Calculated properties

We ran r2SCAN+rVV10 on an inhibitor layer of butanethiol (bound by BuSH + F* → C4H9S* + HF) on a-HfO2 (F coverage: 6.7 nm⁻²) (surface cell area 1.19 nm²) (remark: this method missed its lab check on layers' densities and losses; one patch of a glass that a learned potential made; sensitive to the site; the full layer is unfavourable at 200 °C and 100 Pa; the slab has a lower form; this layer may not form) and found that its saturation coverage θ_sat (filled until no sites remain or further molecules gain over 0.8 eV less than the first) is 4.2 molecules per nm².
When gaseous ReF2 (name: rhenium difluoride) is calculated with binary-encounter-Bethe (BEB) theory on Hartree-Fock orbitals with an ωB97M-V threshold (remark: not checked against measurements; Hartree-Fock's electronic state may differ from DFT's), the total electron-impact ionization cross section at 10 eV is 0.00790 Å², the total electron-impact ionization cross section at 12 eV is 0.171 Å², the total electron-impact ionization cross section at 15 eV is 0.601 Å², the total electron-impact ionization cross section at 20 eV is 1.80 Å², the total electron-impact ionization cross section at 30 eV is 3.86 Å² and the total electron-impact ionization cross section at 50 eV is 5.74 Å².
When N on O's site in amorphous In-Zn oxide (In:Zn = 1:1) (at an O site originally bonded to In at 2.10 Å, In at 2.14 Å, In at 2.17 Å, In at 2.18 Å) is calculated with HSE06 (remark: a learned potential made the glass; not checked against measurements, and a related check on crystals missed; a single hole may be bound too weakly; one site in one model), the donor ionization energy (+/0) is -0.04 eV, the (0/−) acceptor level below the conduction band is 0.95 eV, the (+/0) donor level above the valence band is 2.04 eV and the acceptor ionization energy (0/−) is 1.04 eV.
We ran LAK on r2SCAN geometries on an In atom (bonded to 5 O; 2.50 Å from the defect) at an O vacancy holding two H (charge +2; as one H on metal and a hydroxyl; the missing O was bonded to 1 In and 3 Zn; nearest metals Zn at 1.9 Å, Zn at 1.9 Å, In at 2.4 Å, Zn at 2.5 Å and Zn at 3.0 Å) in non-crystalline In-Zn oxide of metal composition In:Zn = 1:3 (remark: such values missed their lab check, which had only other elements; a learned potential made the glass) and found that its C_Q(¹¹⁵In) is 259 MHz.
We ran r2SCAN+rVV10//rev-vdW-DF2 on dissociation of adsorbed AlF2 into AlF* and F* on Al-terminated RuAl(100) (remark: the same calculation in rev-vdW-DF2 missed its lab check) and found that its activation barrier relative to the adsorbed reactant is 0.80 eV.
We ran B2GP-PLYP-D3(BJ)//ωB97X-D3(BJ) on the gas-phase ion-pair formation e⁻ + In(SiMe3)Cl2 → In(SiMe3)Cl⁺ (rearranged) + Cl⁻ + e⁻ (remark: not checked against measurements) and found that its 0 K thermochemical threshold energy is 5.27 eV.
We ran PBEsol on the band of the antisymmetric Zn-F stretch of F bonded to two Zn (mixed with the skeletal bend at Zn bonded to two F and two O; skeletal bend at Zn bonded to four F and O; the higher in wavenumber of 2 such; 8 modes per cell) on fluorinated wurtzite ZnO(10-10), with 11.9 F per nm² (1.3 nm² surface cell) (remark: such values missed their lab check in r2SCAN+rVV10) and found that its intensity-weighted centroid of the harmonic frequencies is 402 1/cm.
We ran HSE06 on r2SCAN+rVV10 geometries on antipolar orthorhombic (Pbca) ZrO2 with Si on 12.5% of the cation sites, with the dopants clustered on neighbouring sites (no applied stress or strain, modeled with a Zr28Si4O64 cell) (remark: not checked against measurements; the monoclinic phase is strongly distorted) and found that its total energy difference with respect to the monoclinic polymorph is 120.3 meV per formula unit.
When monoclinic (P21/c) HfO2 with Sn on 6.25% of the cation sites (clamped to the polar phase's (111) plane at +2% biaxial strain, in its own lowest orientation, one quasi-random Hf30Sn2O64 cell) is calculated with r2SCAN+rVV10 (remark: not checked against measurements), the ⟨ε^S⟩, static relative permittivity is 18.1, the static ε^S33 in the film frame, long axis at ~55° and twofold axis at ~55° to the film normal, normal within the obtuse monoclinic angle is 18.9, the direction-averaged optical permittivity is 4.71, the smallest principal component of the clamped static dielectric tensor is 15.4, the middle eigenvalue of the static dielectric tensor at fixed strain is 19.1 and the greatest principal value of the static relative permittivity tensor at zero strain change is 20.0.
We ran HISS on a Si dangling bond (backed by three Si, a centre of the Pb family) near the interface of nitrided SiO2/Si(110) (1.0 angstroms inside the silicon from interface 2) (remark: one site in one model; shallow levels aren't counted) and found that its most stable defect charge state with the Fermi energy at the top of the silicon valence band is 1 e and its stable charge state at the Si CBM is -1 e.
When Cu on Ir(100) in pseudomorphic registry (3-monolayer film) is calculated with r2SCAN+rVV10, the surface work function is 4.55 eV, the d_min between first-ML atoms and substrate Ir is 2.62 Å, the first-layer Bader charge per atom is 0.15 e, the surface-layer spin moment per atom, magnitude, from Hirshfeld analysis is 0.00 μ_B and the top-layer d-band centroid relative to the Fermi energy is -2.31 eV.
We ran ωB97M-V/SMD//B3LYP-D4 on the second intermediate in the cleavage of the Al–N bond of the AlN cluster model Al(OH)2(H2O)-NHAl(OH)2(H2O) by HF2⁻ in aqueous solution (3 further explicit waters, etchant at 1 mol/L, a path on which the metal first binds the new group; at this point: with the bond whole and a new group other than water on the metal) and found that its Wiberg bond order between the central Al and the leaving N is 0.44, its IAO net charge q(Al) of the central atom is 1.53 e and its IAO atomic charge on the departing N atom is -1.05 e.
We ran r2SCAN-D4//ωB97X-D3(BJ) on the gas-phase dissociative electron attachment e⁻ + IrCl2Br2 → IrClBr2 + Cl⁻ (remark: not checked against measurements; a ground state's spin is unsure) and found that its 0 K thermochemical threshold energy is -1.14 eV.
When one tantalum atom incorporated on the nickel sublattice of NiAl at 4.2 Å below the Al/Ni-terminated (110) face is calculated with rev-vdW-DF2 (remark: this method missed its lab check on pure metals), the formation energy of substitutional Ta on the Ni site, referenced to solid Ta and ferromagnetic solid Ni is 2.61 eV.
We ran r2SCAN+rVV10 on the etch step (*O)2SiF2 + HF(g) + NH3(g) → (*O)SiF3 + *OH + NH3(g) (HF breaking the Si-O back bond, with NH3 as the proton's relay) on amorphous SiO2 with 4.1 F per nm² (at the Si that starts bonded to F at 1.56, F at 1.58, O at 1.60 and O at 1.61 Å, whose 1.61 Å bond breaks, 1.45 nm² cell) (remark: not checked against measurements; a lower adsorbed state, with the proton already passed, may exist; one patch of a glass that a learned potential made; one site of one small amorphous model; the surface is metastable, as it has a lower form) and found that its simultaneous adsorption energy of both reactant molecules (below zero when bound) is -1.41 eV.
We ran rev-vdW-DF2//r2SCAN+rVV10 on atomic O adsorbed on GaN(0001), with three F for every four top Ga atoms (coverage 0.95 per nm²) (remark: not checked against measurements; the slab has an unscreened polarization field; a bond of the surface opens) and found that its adsorption energy E_ads (negative = exothermic) is -2.99 eV and its Ead referenced to 0.5 O2 is 0.09 eV.
We ran r2SCAN+rVV10 on the band of the wag of SiH2 bonded to Ge and Si (one mode per cell) at the reacting site after the step Si2H6(g) → Si2H5* + H* (at two bonded surface atoms (bare Ge and bare Ge)) on otherwise hydrogen-covered germanium (110) face (1.4 nm² surface cell) (remark: the product may have lower forms) and found that its harmonic vibrational frequency is 717 1/cm and its harmonic wavenumber after deuteration (H → D) is 545 1/cm.
We ran ωB97M-V//ωB97X-D3(BJ) on the gas-phase ion-pair formation e⁻ + Rh(SiH3)(CO)2 → Rh(SiH3)(CO)⁻ + CO⁺ + e⁻ (remark: not checked against measurements) and found that its 0 K thermochemical threshold energy is 14.21 eV.
When Ir adatom on free-standing h-BN monolayer containing a four-atom nanopore (one N and its three nearest neighbours) with one H attached to each of its 6 rim atoms (adatom at its binding site) is calculated with r2SCAN+rVV10 (remark: this method missed its lab check), the atom-to-midplane distance of the sheet is 1.85 Å.
We ran scalar-relativistic PBE0 on an isolated neutral O–Rb atom pair (ΔE = E_pair − ΣE_atom, lowest electronic state identified) (remark: not checked against measurements) and found that its interaction potential at an internuclear distance of 1 Å is 43.49 eV, its interaction potential at an internuclear distance of 1.1 Å is 25.43 eV, its interaction potential at an internuclear distance of 1.2 Å is 14.88 eV, its interaction potential at an internuclear distance of 1.3 Å is 8.616 eV, its interaction potential at an internuclear distance of 1.4 Å is 4.755 eV and its interaction potential at an internuclear distance of 1.5 Å is 2.235 eV.
We ran r2SCAN on a Zn atom (bonded to 4 O; 3.52 Å from the defect) at interstitial H (charge +1; as a hydroxyl; nearest metals In at 2.6 Å, Ga at 2.6 Å, In at 3.0 Å, Ga at 3.0 Å and Zn at 3.5 Å) in low-density non-crystalline InGaZnO4 (mass density 5.53 g/cm³) (remark: not checked against measurements; a learned potential made the glass; includes a lasting rearrangement of the glass; without the cell's charged background, about 0.2 eV higher per unit of positive charge; with the core hole its sign may differ) and found that its Zn 1s binding energy shift in the initial-state approximation, relative to the Zn mean in the pristine film is 0.19 eV and its Zn 1s BE shift (initial state only, same atom, defective minus pristine) is 0.40 eV.
When gaseous Al(CH3)3 (partial pressure 10 Pa in 100 Pa of N2) is calculated with ωB97M-V//PBE0-D3(BJ) (remark: not checked against measurements), the lg of the equilibrium fraction of formula units occurring as monomers at 100 °C is 0.0, the lg of the equilibrium fraction of formula units occurring as monomers at 200 °C is 0.0, the lg of the equilibrium fraction of formula units occurring as monomers at 300 °C is 0.0 and the lg of the equilibrium fraction of formula units occurring as monomers at 400 °C is 0.0.
We ran a collision-limit estimate on PBE0-D3(BJ) on the gas-phase reaction [Mg(iPr)2]2 → 2 Mg(iPr)2 (remark: not checked against measurements) and found that its log₁₀ of the upper-bound high-pressure-limit rate coefficient in s⁻¹ at 200 °C is 6.5, its log₁₀ of the upper-bound high-pressure-limit rate coefficient in s⁻¹ at 300 °C is 8.8 and its log₁₀ of the upper-bound high-pressure-limit rate coefficient in s⁻¹ at 400 °C is 10.4.
We ran r2SCAN on an interstitial H atom in tetragonal TiAl3 [I4/mmm, #139] (H at its preferred site, with 1 Ti and 4 Al in its coordination shell) (remark: rough, from a coarse k-mesh) and found that its V_rel is 0.8 Å³.
When the exit-channel complex of the gas-phase WOF4 + H → WOF3 + HF abstraction (spin multiplicity 2) is calculated with PW6B95-D3(BJ)//ωB97X-D3(BJ) (remark: not checked against measurements; strong spin-orbit coupling is left out), the ΔH(298 K) relative to separated reactants is -72.2 kJ mol⁻¹.
We ran r2SCAN+rVV10 on SiMe3(NEt2) adsorbed on bare Cu(111) (non-dissociative adsorption, θ = 1.14 nm⁻²) and found that its slab deformation energy is 0.01 eV, its distortion energy of the adsorbate, E_dist,ads is 0.07 eV, its interaction energy between the distorted adsorbate and distorted surface is -0.95 eV and its non-local dispersion part of the adsorption energy is -0.63 eV.
When an interstitial Fe atom in wurtzite CdS is calculated with r2SCAN+rVV10 with HSE06 band edges (remark: a lower state may be missing; less sure for a partly filled d or f shell), the (2+/+) double donor level above the valence band is 1.32 eV and the (2+/+) double donor level below the conduction band is 0.91 eV.
When aqueous [Al(H2NSO3)(H2O)5]²⁺ (octahedral, singlet, ligand bound by 1 sulfuryl O; ligand, in any protonation state: sulfamate) is calculated with ωB97M-V/SMD//B3LYP-D4 with 12 explicit outer waters, the sum of IAO charges on the outer-shell water molecules is 0.77 e.
We ran r2SCAN+rVV10//rev-vdW-DF2 on the reaction CCHCHCCHC* → CHCCHCHC* + C* on Rh(111) precovered with 4.0 N per nm² (1.01 nm² cell) (remark: the same calculation in rev-vdW-DF2 missed its lab check on clean surfaces' barriers; the layer rearranges into a higher form than its reference, and a lower one may exist; the slab's lower magnetic state isn't used) and found that its activation barrier relative to the adsorbed reactant is 1.63 eV, its activation barrier for the back reaction starting from separately adsorbed products is 1.28 eV and its ETS(covered) − ETS(clean), both relative to the gas phase is 1.13 eV.
We ran ωB97X-D3(BJ) on an intermediate of the gas-phase ligand exchange Mo(CH2CHCH2)Cp(CO)2 + AlCl3 → Mo(CH2CHCH2)Cl(CO)2 + AlCpCl2 (singlet spin state, old bonds retained alongside the new) and found that its entropy minus the summed entropies of the isolated reactants, all at 1 bar and 298 K is -181.6 J/(mol K), its Mo–Cl bond length (additional bond between the reactants) is 2.66 Å, its Mayer bond order for the additional inter-reactant Mo-Cl bond is 0.40 and its total Hirshfeld charge of the reactant 1 fragment is 0.10 e.
When interstitial Mn diffusion in beta-Si3N4 (path: the lowest for long-range travel along one line, charge 0) is calculated with r2SCAN (remark: the supercell may bias an open shell's anisotropy; a doubtful electronic state; not checked against measurements), the biaxial strain sensitivity of the activation energy for migration, (001) plane, tension positive is -61 meV/%, the minimum strain derivative of the migration barrier over orientations, uniaxial stress along [100] (tensile strain positive) is -53 meV/% and the max. dE_m/dε over orientations (uniaxial stress ∥ [100], tensile ε > 0) is 5 meV/%.
We ran r2SCAN-D4//ωB97X-D3(BJ) on the gas-phase dissociative electron attachment e⁻ + tBu-dad → (CH3)3CNCHCNC(CH3)3⁻ + H (parent molecule: 1,4-di-tert-butyl-1,4-diazabutadiene) (remark: not checked against measurements) and found that its 0 K thermochemical threshold energy is 2.78 eV.